r2SCAN+rVV10 run on α-cristobalite SiO2(101) with 4.9 Q3 silanols (single Si-OH) per nm², reaction O-InMe(dmp)* + O3 → O-In(dmp)(OOOMe)* (oxidant's insertion; following O-H* + InMe2(dmp) → O-InMe(dmp)* + CH4; the grafted In is bonded to one O of the surface; dmp = 3-dimethylaminopropyl), lateral cell area of 1.63 nm² finished: In–O distance for the bond formed in the reaction, in the product = 2.08 Å, C–O distance for the bond formed in the reaction, in the product = 1.42 Å
DFT-r2SCAN run on MgZnO2 (Pmc21) with Sn on 12.5% of the Zn sites (2.6×10²¹ cm⁻³), ordered alloy, periodic array of neutral dopants, at the undoped r2SCAN lattice, no spin-orbit coupling (remark: not checked against measurements; the host is distorted throughout the cell; one dopant per cell can't show mixed charge states) finished: number of mobile carriers per dopant in the bands of the host = 0.00
HISS run on an N vacancy near the interface of amorphous Al2O3 on amorphous Si3N4, 3.1 Å into the amorphous Si3N4 from interface 2, at a site bonded to 3 Si, Fermi level at the VBM of amorphous Si3N4, against N2 molecules (remark: one site in one model; not converged with the cell's size; not checked against measurements) finished: formation energy (q = +1) = 0.85 eV
G0W0@ωB97X-D3(BJ)//ωB97X-D3(BJ) run on gaseous nPrCOOH, name: butyric acid finished: electron binding energy of occupied level 7, numbered downward from the highest with degenerate levels taken together = 14.9 eV, electron binding energy of occupied level 8, numbered downward from the highest with degenerate levels taken together = 15.3 eV, electron binding energy of occupied level 9, numbered downward from the highest with degenerate levels taken together = 16.5 eV, electron binding energy of occupied level 10, numbered downward from the highest with degenerate levels taken together = 16.9 eV, electron binding energy of occupied level 11, numbered downward from the highest with degenerate levels taken together = 17.2 eV, electron binding energy of occupied level 12, numbered downward from the highest with degenerate levels taken together = 19.4 eV
ωB97M-V/C-PCM//B3LYP-D4 run on aqueous-phase reaction of F⁻ with SiH2(SiH3)-SiH3 (Si cluster model) that breaks the Si-Si bond, associative attack at 1 molar etchant, with 4 more water molecules included explicitly (remark: this method missed its lab check) finished: Gibbs free energy of activation ΔG‡ at 25 °C for the greatest climb from the reactants or any previously reached minimum = 104.0 kJ/mol, log10 of the per-bond transition state theory rate in s⁻¹ at 25 °C in 1 M etchant = -5.4
r2SCAN+rVV10//rev-vdW-DF2 run on EtCpH adsorbed on Al-terminated Ni2Al3(10-11), EtCpH: 1-ethylcyclopentadiene (remark: the same calculation in rev-vdW-DF2 missed its lab check on binding energies) finished: Gibbs adsorption energy within the harmonic approximation at 200 °C and 10 Pa = -0.67 eV, Gibbs adsorption energy within the harmonic approximation at 300 °C and 10 Pa = -0.37 eV, Gibbs adsorption energy within the harmonic approximation at 400 °C and 10 Pa = -0.08 eV
DFT-r2SCAN run on amorphous Ru37Ta37N26 with one added In atom, inserted into the largest voids, then relaxed, average over sites (remark: this method missed its lab check; a learned potential made the glass; single hops understate the barrier to diffusion) finished: lowest single-hop migration barrier = 1.80 eV, E_sol at the TS of the minimum-barrier hop (vs. bulk In) = 3.64 eV
r2SCAN+rVV10 run on antipolar orthorhombic (Pbca) ZrO2 with Lu on 6.25% of the cation sites and compensating vacancies on 1.56% of the O sites, clamped to the polar phase's (001) plane at 0% biaxial strain, in its own lowest orientation, one quasi-random Zr30Lu2O63 cell finished: cell volume divided by the number of cation sites = 33.78 Å^3, average in-plane stress (positive = tensile, negative = compressive) = -1.0 GPa
ωB97X-D3(BJ) run on the gas-phase protolysis SiCl2(CH3)(N(CH3)2) + HCl → SiCl3N(CH3)2 + CH4 finished: Si-Cl distance (new bond, first product) = 2.04 Å, Mayer bond order of the new Si-Cl bond in the first product = 1.20, Hirshfeld stockholder charge on the first product's silicon atom = 0.38 e, distance between the newly bonded H and C atoms in the second product = 1.10 Å, H-C Mayer BO (bond formed, product 2) = 1.00
DFT (LDA) run on wurtzite-type Al0.75Sc0.25N doped with silicon on 2.08% of the cation sites and carbon on 2.08% of the anion sites, stress-free, one Al35Sc12SiCN47 SQS, homogeneous ferroelectric reversal along the path through the layered-hexagonal nonpolar reference (remark: the same calculation in r2SCAN+rVV10 missed its lab check; real films switch at far lower fields) finished: intrinsic coercive field from the maximum slope of the switching path, forward = 12.9 MV/cm, ideal coercive field from the steepest point of the switching energy profile, backward = 12.2 MV/cm
r2SCAN+rVV10 run on a 6-atom Bi cluster on W(110), with half a layer of O in threefold hollows (2×1), lowest form found, unreacted with the surface (remark: this method missed its lab check; the flat form isn't level) finished: island binding energy per atom with respect to well-separated adatoms (> 0 if bound) = -0.16 eV, binding energy of one atom to the rest of the adsorbed cluster, relative to an isolated adatom (positive if bound) = 0.04 eV, average binding energy per atom of the supported cluster, free-atom reference (positive = bound) = 2.84 eV, fragmentation energy into adsorbed clusters of 3 and 3 atoms = -0.73 eV
HISS run on interstitial O in amorphous Ga-Zn oxide (Ga:Zn = 1:1), at a site where it rests at charge 0 as a peroxide ion, with O bonded to Ga at 1.93 Å, Zn at 2.02 Å, and O bonded to Zn at 1.96 Å, Zn at 1.96 Å, Fermi level at the conduction band minimum, against ½O2 (remark: a learned potential made the glass; not checked against measurements, and a related check on crystals missed; a single hole may be bound too weakly; one site in one model; may include the glass's own relaxation) finished: defect formation energy, q = -1 = -0.22 eV
DFT-r2SCAN run on amorphous In-Ga-Zn oxide (In:Ga:Zn = 2:1:2), In atom (bonded to 5 O; 3.67 Å from the defect) at interstitial H (charge +1; as a hydroxyl; nearest metals Zn at 2.5 Å, Zn at 2.5 Å, Ga at 2.5 Å, In at 2.7 Å and In at 3.2 Å) (remark: not checked against measurements; a learned potential made the glass; without the cell's charged background, about 0.2 eV higher per unit of positive charge; with the core hole its sign may differ) finished: initial-state contribution to the In 1s binding energy shift from the average over In atoms in the defect-free film = -0.23 eV, change in the atom's initial-state In 1s binding energy on introducing the defect = -0.02 eV
DFT-r2SCAN run on AlP (F-43m, #216), Si_P at the P core of the 30° Shockley partial dislocation, Burgers vector 1/6⟨112⟩, line along ⟨110⟩, glide plane (111), core structure: glide set, with its core atoms paired along the line, one defect per 15.5 Å of line (remark: this method missed its lab check in Si; includes the potential of a charged line, which depends on the cell) finished: defect–dislocation binding energy at EF = EV + 1.04 eV, positive for attraction = 1.15 eV, defect–dislocation binding energy at EF = EV + 1.38 eV, positive for attraction = 1.15 eV
G0W0@ωB97X-D3(BJ)//ωB97X-D3(BJ) run on gaseous AsH2Cl, name: chloroarsine finished: electron binding energy of occupied level 1, numbered downward from the highest with degenerate levels taken together = 10.4 eV, electron binding energy of occupied level 2, numbered downward from the highest with degenerate levels taken together = 11.5 eV, electron binding energy of occupied level 3, numbered downward from the highest with degenerate levels taken together = 12.4 eV, electron binding energy of occupied level 4, numbered downward from the highest with degenerate levels taken together = 13.8 eV, electron binding energy of occupied level 5, numbered downward from the highest with degenerate levels taken together = 14.0 eV
r2SCAN on HSE06 geometries run on ferroelectric orthorhombic HfO2, pair made of Sc replacing Hf and N replacing O, charge +3, spin 1/2, on the O site with 3 Hf at a mean 2.10 Å, about C1 symmetry, nucleus: O with 4 Hf at 2.12 to 2.28 Å, 2.51 Å from the atom with the most spin (remark: the electron may be partly the host's own) finished: ¹⁷O NQCC = -1.44 MHz, local spin population from Voronoi analysis = 0.020 electrons